- Cu4Ni [C2/m, no. 12], +0.5% (100) biaxial strain: PET-MAD-S 1.6 (machine-learned potential) volume 11.3 Å³/atom